We ran HSE06 on neutral silver on the sulfur site in silver sulfide (AgS2) (No. 205) (24-atom supercell) and found that its density of states within about 0.4 eV of the Fermi level is 0.371 states/eV per atom. We ran HSE06 on a (10-10) slab of CoNi2Ga6 intermetallic (No. 164) (3.5 Å thick film) and found that its calculated band gap is 0.00 eV. When Zr4C3O (Cmmm) is calculated with PBEsol, the elastic Debye temperature is 690.4 K. When B substituting for Zn (site 1 of 2) in MgZnO2 (Pmma) (1 in 8) is calculated with optB86b-vdW (remark: doubtful: it includes the strain energy of another functional's geometry), the substitution energy is 2.26 eV. When τ-manganese aluminum is calculated with PBEsol, the density of states within about 0.4 eV of the Fermi level is 0.595 states/eV per atom, the spin polarisation near the Fermi level is -40.20 % and the largest spin moment on one atom is 2.286 μB. Experimentally, MnAl (τ, P4/mmm) has an ordered moment of 1.94 μB (for Mn). When BiGaO3 (Pcca) is calculated with HSE06, the calculated band gap is 3.15 eV. When a (110) slab of vacancy-ordered double perovskite rubidium hexabromopalladate (7.3 Å thick film) is calculated with HSE06, the ionization potential is 7.22 eV. When a (001) slab of nickel sulfide (Ni4S) (No. 114) (5.0 Å thick film) is calculated with r2SCAN, the work function is 5.03 eV. We ran HSE06 on a neutral vanadium-site vacancy (5-fold site) in tantalum niobium vanadium oxide (TaNbV2O10) (No. 1) (relative to the pure elements, supercell of 28 atoms) (remark: doubtful) and found that its formation energy is 12.00 eV. We ran r2SCAN+SOC on a neutral titanium-site vacancy (7-fold site) in Ti2Ni2Sn intermetallic (No. 136) (relative to the pure elements, supercell of 40 atoms) (remark: doubtful: it includes the strain energy of another functional's geometry) and found that its formation energy is 3.18 eV. We ran LDA on As2S3 (C2/m) (remark: doubtful: it includes the strain energy of another functional's geometry) and found that its formation energy is -0.20 eV per atom. In the lab, As2S3 (amorphous) shows a formation enthalpy of -66.9 kJ/mol (298.15 K). When Fe6Co2Pt intermetallic (No. 71) is calculated with PBEsol+DMFT, the largest lasting moment of a d shell in the paramagnet is 2.190 μB and the largest instantaneous moment of a d shell is 2.561 μB.